First-principles data

formula	system	theory	remark	reaction energy for La doping that consumes hexagonal La2O3 and yields monoclinic HfO2 [eV per La]	change in the vacuum level difference across the slab relative to the undoped slab (surface closer to the dopants minus surface farther away) [eV]
unsupported 6-cation-layer HfO2 (101) slab cleaved from the tetragonal P42/nmc phase	indexed on a 3.6 × 3.6 × 5.2 Å cell, bare, doped with 2 La for Hf and 1 O vacancy per 45 Å² cell, dopants in the second cation layer	r2SCAN on r2SCAN+rVV10 geometries	not checked against measurements; the doped film is only metastable	-0.341	-1.38